C6H2BrF3 in Pc | r2SCAN+rVV10 | electrons per atom (filled shells, C 2p): 2.5 | band centre from the valence band top (filled shells, C 2p): -5.17 eV | electrons per atom (filled shells, H 1s): 0.7 | band centre from the valence band top (filled shells, H 1s): -5.99 eV | electrons per atom (filled shells, Br 4p): 5.0 | band centre from the valence band top (filled shells, Br 4p): -2.32 eV
Hf4RhIr2 in R-3m | r2SCAN meta-GGA | electrons per atom (filled shells, Hf 5d): 2.9 | band centre from the Fermi level (filled shells, Hf 5d): -3.20 eV | electrons per atom (filled shells, Rh 4d): 8.3 | band centre from the Fermi level (filled shells, Rh 4d): -3.53 eV | electrons per atom (filled shells, Ir 5d): 7.9 | band centre from the Fermi level (filled shells, Ir 5d): -4.00 eV